DFT results

Compound; Space group; Case; Theory; Remark; Result
As1 In3 Sb2(100) slab; Imm2; slab thickness = 6.9 Å; PBEsol+D3; -; calculated minimum vertical band gap 0.813 eV
ordered Mg0.5Zn0.5S0.75Te0.25; Amm2; gallium incorporated on the zinc sublattice, 1 of 8 replaced; TPSS; -; "calculated widest DOS gap near the Fermi level E_F 0.665 eV; calculated energy gap between occupied and unoccupied states 0.000 eV"
ordered W0.5Mo0.5O3; P4/nmm; tantalum incorporated on the molybdenum sublattice, 1 of 4 replaced; mBJ; -; "calculated widest DOS gap near the Fermi level E_F 0.983 eV; calculated energy gap between occupied and unoccupied states 0.000 eV"
ordered GaSe0.625S0.375; P3m1; zinc incorporated on the gallium sublattice (site 7 of 8), 1 of 24 replaced; PBE+D3(BJ); -; "lattice parameter along the a axis 3.730 angstrom; unit-cell parameter c 30.99 angstrom; average nearest-neighbor distance at the 4-coordinate dopant site 2.429 angstrom; per-atom volume change ΔV/V_0 -0.847 %"
N3 Ta1 W2; R32; neutral nitrogen vacancy defect, supercell size: 24 atoms; r²SCAN; -; electronic density of states near the Fermi level (within about 0.4 eV) 0.335 states/eV per atom
ordered Hf0.5Zr0.5; P-6m2; neutral hafnium-on-zirconium antisite defect, supercell size: 36 atoms; r²SCAN; -; electronic density of states near the Fermi level (within about 0.4 eV) 0.860 states/eV per atom
O8 Si3 Ti1; C2/m; neutral oxygen vacancy defect (site 3 of 3), supercell size: 36 atoms; GGA-PBE; -; "average nearest-neighbor outward relaxation at the defect site 0.133 angstrom; maximum host-atom displacement 0.181 angstrom"
Ge2 Si4 W3(001) slab; C2/m; slab thickness = 9.0 Å; GGA-PBEsol; -; workfunction 4.20 eV
vacancy-ordered double perovskite Rb2SnBr6; Fm-3m; (111) surface, 18.4 Å film; r²SCAN; -; ionization potential (IP) 6.63 eV
alpha-ZrSi; Pnma; (001) surface, 5.3 Å film; GGA-PBEsol; -; "mean NN distance 2.554 angstrom; extent of the slab's atomic coordinates along the surface normal 4.180 angstrom; minimum nearest-neighbour distance 2.409 angstrom"
manganese selenide; R-3m; neutral selenium interstitial, supercell size: 28 atoms; GGA-PBEsol; -; maximum host-atom displacement 1.595 angstrom
AuCu; Pmmn; (100) surface, 8.4 Å film; DFT-LDA; doubtful: it includes the strain energy of another functional's geometry; surface energy γ 1.71 J m⁻²
alpha-alane(11-20) slab; -; slab thickness = 11.0 Å; GGA-PBEsol; -; electron affinity (EA) 4.53 eV
Cu2 O3 Sr1(100) slab; Cmmm; slab thickness = 9.8 Å; WC; -; workfunction 4.15 eV
C1 N1 Ta2(100) slab; Imm2; slab thickness = 6.0 Å; r2SCAN+SOC; doubtful: it includes the strain energy of another functional's geometry; surface energy γ 3.05 J m⁻²
C1 Ge1 Si1(010) slab; Imm2; slab thickness = 5.1 Å; GGA-PBEsol; -; electronic density of states near the Fermi level (within about 0.2 eV) 0.418 states/eV per atom